Calculated properties

With r²SCAN, we obtain for CdSiF₆ (R3̄, no. 148) a shear modulus (Hill average) of 23.61 GPa, a Young's modulus (Hill average) of 56.55 GPa, an elastic constant C11 of 58.20 GPa, an elastic constant C12 of -0.29 GPa and an elastic constant C13 of 26.84 GPa.
With PET-OMAD-S (machine-learned potential), we obtain for RuCuZn₂ (Fm3̄m, no. 225) a shear modulus (Hill average) of 47.76 GPa, a Young's modulus (Hill average) of 130.8 GPa, an energy relative to the P4/mmm structure of 88.21 meV/atom and a Poisson's ratio (Hill average) of 0.369.
With MACE-MPA-0 (machine-learned potential), we obtain for YInOSe₂ (P4/nmm, no. 129) a shear modulus (Hill average) of 30.96 GPa, a Young's modulus (Hill average) of 80.52 GPa, a Poisson's ratio (Hill average) of 0.301, a longitudinal speed of sound in a polycrystal of 4.362 km/s, a transverse speed of sound in a polycrystal of 2.329 km/s and an elastic Debye temperature of 276.5 K.
Calculations on BaAuF₅ (P1̄, no. 2) with GGA-PBEsol yield a shear modulus (Hill average) of 8.42 GPa, a Young's modulus (Hill average) of 21.27 GPa, a Poisson's ratio (Hill average) of 0.264, a longitudinal speed of sound in a polycrystal of 2.242 km/s and a transverse speed of sound in a polycrystal of 1.270 km/s.
With PET-OMat-S (machine-learned potential), we obtain for CoRuAl (P3m1) a shear modulus (Hill average) of 84.46 GPa, a Young's modulus (Hill average) of 217.0 GPa, an elastic constant C11 of 280.4 GPa, an elastic constant C12 of 128.8 GPa, an elastic constant C13 of 88.12 GPa and an elastic constant C33 of 338.8 GPa.
With MACE-MPA-0 (machine-learned potential), we obtain for Au₄Ag₄Sn (I4/mmm, no. 139) a shear modulus (Hill average) of 17.34 GPa, a Young's modulus (Hill average) of 48.90 GPa, an elastic constant C11 of 108.7 GPa, an elastic constant C12 of 74.69 GPa, an elastic constant C13 of 86.19 GPa and an elastic constant C33 of 107.7 GPa.
Calculations on Cd₂InTaO₆ (R3, no. 146) with PET-OMat-S (machine-learned potential) yield a shear modulus (Hill average) of 60.85 GPa, a Young's modulus (Hill average) of 161.0 GPa, an elastic constant C11 of 263.2 GPa, an elastic constant C12 of 133.5 GPa, an elastic constant C13 of 105.7 GPa and an elastic constant C33 of 181.2 GPa.
With GGA-PBEsol, we obtain for PtAgO₂ (P2/m, no. 10) a shear modulus (Hill average) of 35.98 GPa, a Young's modulus (Hill average) of 99.62 GPa, a Poisson's ratio (Hill average) of 0.384, a longitudinal speed of sound in a polycrystal of 4.289 km/s and a transverse speed of sound in a polycrystal of 1.859 km/s.
Calculations on titanium nitride (P6̄m2, no. 187) with SevenNet-l3i5 (machine-learned potential) yield a shear modulus (Hill average) of 153.3 GPa, a Young's modulus (Hill average) of 384.7 GPa, an elastic constant C11 of 492.9 GPa, an elastic constant C12 of 163.1 GPa, an elastic constant C13 of 35.76 GPa and an elastic constant C33 of 943.4 GPa. Experimentally, TiN (Fm-3m) has a shear modulus of 173 GPa (Brillouin scattering) and a Young's modulus of 343 GPa.
Calculations on Cd₂HgSe₃ (Imm2, no. 44) with MACE-MPA-0 (machine-learned potential) yield a shear modulus (Hill average) of 12.75 GPa, a Young's modulus (Hill average) of 34.46 GPa, a Poisson's ratio (Hill average) of 0.351, a longitudinal speed of sound in a polycrystal of 3.043 km/s, a transverse speed of sound in a polycrystal of 1.458 km/s and an elastic Debye temperature of 156.2 K.
With EAM (force field), we obtain for PtCu₅ (P2/m, no. 10) a shear modulus (Hill average) of 52.92 GPa, a Young's modulus (Hill average) of 141.0 GPa, a Poisson's ratio (Hill average) of 0.332, a longitudinal speed of sound in a polycrystal of 4.182 km/s, a transverse speed of sound in a polycrystal of 2.096 km/s and an elastic Debye temperature of 307.6 K.
With PET-OMAD-S (machine-learned potential), we obtain for cobalt phosphosulfide (P2₁3, no. 198) a shear modulus (Hill average) of 113.7 GPa, a Young's modulus (Hill average) of 275.8 GPa, an elastic constant C11 of 360.8 GPa, an elastic constant C12 of 59.38 GPa, an elastic constant C44 of 94.07 GPa and a Poisson's ratio (Hill average) of 0.212.
With MACE-MPA-0 (machine-learned potential), we obtain for Hg₃WN₄ (I4̄2m, no. 121) a shear modulus (Hill average) of 20.98 GPa, a Young's modulus (Hill average) of 58.98 GPa, an elastic constant C11 of 120.7 GPa, an elastic constant C12 of 95.70 GPa, an elastic constant C13 of 94.19 GPa and an elastic constant C33 of 131.4 GPa.
With PET-OMat-S (machine-learned potential), we obtain for MnIrCoGe (F4̄3m, no. 216) a shear modulus (Hill average) of 68.11 GPa, a Young's modulus (Hill average) of 182.2 GPa, an elastic constant C11 of 243.2 GPa, an elastic constant C12 of 158.1 GPa, an elastic constant C44 of 93.38 GPa and a Poisson's ratio (Hill average) of 0.337.
Calculations on Ag₂HgSiS₂Se₂ (C2, no. 5) with PET-MAD-S 1.6 (machine-learned potential) yield a shear modulus (Hill average) of 13.05 GPa, a Young's modulus (Hill average) of 35.80 GPa, a Poisson's ratio (Hill average) of 0.372, a longitudinal speed of sound in a polycrystal of 3.327 km/s, a transverse speed of sound in a polycrystal of 1.503 km/s and an elastic Debye temperature of 175.0 K.
With r²SCAN, we obtain for RbKTiCl6 (I-4) (on the lattice of RbKZrCl6) a shear modulus (Hill average) of 3.90 GPa, a Young's modulus (Hill average) of 9.97 GPa, an elastic constant C11 of 16.90 GPa, an elastic constant C12 of 3.15 GPa and an elastic constant C13 of 4.65 GPa.
With LDA+U, we obtain for RbUF₆ (R3̄, no. 148) (remark: doubtful) a shear modulus (Hill average) of 11.66 GPa, a Young's modulus (Hill average) of 30.19 GPa, an elastic constant C11 of 57.97 GPa, an elastic constant C12 of 18.81 GPa, an elastic constant C13 of 4.87 GPa and an elastic constant C33 of 50.10 GPa.
Calculations on MnCo₃ (P4/mmm, no. 123) with MEAM (force field) yield a shear modulus (Hill average) of 49.27 GPa, a Young's modulus (Hill average) of 135.8 GPa, an elastic constant C11 of 208.2 GPa, an elastic constant C12 of 173.4 GPa, an elastic constant C13 of 180.2 GPa and an elastic constant C33 of 195.8 GPa.
With GGA-PBEsol, we obtain for Ce₂S₂Te (P3̄m1, no. 164) (using the Lu₂S₂Te cell parameters) a shear modulus (Hill average) of 26.30 GPa, a Young's modulus (Hill average) of 71.35 GPa, an elastic constant C11 of 106.4 GPa, an elastic constant C12 of 75.96 GPa, an elastic constant C13 of 67.26 GPa and an elastic constant C33 of 112.9 GPa.
Calculations on Al₅N₃O₃ (Pmm2, no. 25) with SevenNet-l3i5 (machine-learned potential) yield a shear modulus (Hill average) of 65.39 GPa, a Young's modulus (Hill average) of 167.9 GPa, a Poisson's ratio (Hill average) of 0.284, a longitudinal speed of sound in a polycrystal of 8.598 km/s, a transverse speed of sound in a polycrystal of 4.721 km/s and an elastic Debye temperature of 692.7 K.
With GGA-PBEsol, we obtain for YFeC₂ (P4/nmm, no. 129) a shear modulus (Hill average) of 92.34 GPa, a Young's modulus (Hill average) of 239.5 GPa, an elastic constant C11 of 308.2 GPa, an elastic constant C12 of 153.9 GPa, an elastic constant C13 of 123.4 GPa and an elastic constant C33 of 350.0 GPa.
With HSE06, we obtain for MgBeMn₂Te₄ (R3m, no. 160) (remark: not the ground state) a shear modulus (Hill average) of 15.18 GPa, a Young's modulus (Hill average) of 40.66 GPa, an elastic constant C11 of 62.12 GPa, an elastic constant C12 of 29.38 GPa, an elastic constant C13 of 29.49 GPa and an elastic constant C33 of 81.79 GPa.
Calculations on ZnAl₄As₄Se (R3m, no. 160) with MACE-MPA-0 (machine-learned potential) yield a shear modulus (Hill average) of 34.04 GPa, a Young's modulus (Hill average) of 89.13 GPa, an elastic constant C11 of 130.4 GPa, an elastic constant C12 of 56.06 GPa, an elastic constant C13 of 46.48 GPa and an elastic constant C33 of 141.9 GPa.
Calculations on Ti₆CrNi₅ (Cmmm, no. 65) with MACE-MPA-0 (machine-learned potential) (remark: doubtful: the cell is unstable against strain in DFT) yield a shear modulus (Hill average) of 28.01 GPa, a Young's modulus (Hill average) of 78.67 GPa, a Poisson's ratio (Hill average) of 0.405, a longitudinal speed of sound in a polycrystal of 5.223 km/s, a transverse speed of sound in a polycrystal of 2.092 km/s and an elastic Debye temperature of 295.0 K.